Computed values

Formula & Case & Method & Remark & Result \\
\hline
amorphous HfO$_{2}$ surface bearing 6.7 OH groups per nm² & reaction Hf(NMe2)4 → HfC8H24N4(H)* (in which the surface's O-H bond parts, with what it took from the surface in brackets; Hf(NMe2)4 = tetrakis(dimethylamido)hafnium) at a full inhibitor layer of imidazole (bound by imidazole + OH* → C3H3N2* + H2O; 3.3 per nm²), less one molecule per cell,, supercell area of 1.19 nm² & optB88-vdW//r²SCAN+rVV10 & not checked against measurements; from a constrained structure, not a true saddle; one patch of a glass that a learned potential made & transition-state energy (relative to the separated reactants) -1.78 eV \\
amorphous SiO$_{2}$ surface bearing 4.1 OH groups per nm² & reaction O-H* + AlH3(NMe3) → O-AlH2(NMe3)* + H2 (AlH3(NMe3) = trihydrido(trimethylamine)aluminium) at a full inhibitor layer of (dimethylamino)trimethylsilane (bound by SiMe3(NMe2) + H* → SiC3H9* + C2H7N; 2.8 per nm²), supercell area of 1.45 nm² & r²SCAN+rVV10 & not checked against measurements; one patch of a glass that a learned potential made; the slab has a lower form & transition-state energy (relative to the separated reactants) 0.72 eV; activation barrier (from the adsorbed state) 1.15 eV; shift of the transition-state energy by the inhibitor (inhibited less uninhibited surface, each at its best site) 1.47 eV; reaction energy (from the separated reactants to the adsorbed products) -0.84 eV; reaction energy (from the separated reactants to the separated products) -0.75 eV \\
W (110), bare & reaction Zr(NMe2)4 → Zr(NMe2)3* + NMe2* (Zr(NMe2)4 = tetrakis(dimethylamido)zirconium) at a full inhibitor layer of butanethiol (bound by BuSH → C4H9S* + ½ H2; 6.1 per nm²), less one molecule per cell,, supercell area of 1.48 nm² & rev-vdW-DF2//r²SCAN+rVV10 & not checked against measurements; a surface atom is drawn up, over an unknown barrier; from a constrained structure, not a true saddle; the reference layer relaxed to a lower form & transition-state energy (relative to the separated reactants) 5.14 eV; activation barrier (from the adsorbed state) 5.72 eV; shift of the transition-state energy by the inhibitor (inhibited less uninhibited surface, each at its best site) 8.30 eV \\
clean TiN(100) & reaction [CH3O]* + Mo(CO)6 → [CH3O]Mo(CO)5* + CO at a full inhibitor layer of trimethoxy(propyl)silane (bound by Si(nPr)(OMe)3 → SiC5H13O2* + CH3O*; 1.7 per nm²), supercell area of 1.78 nm² & r²SCAN+rVV10 & not checked against measurements; an unconfirmed saddle & transition-state energy (relative to the separated reactants) 0.39 eV; activation barrier (from the adsorbed state) 1.03 eV \\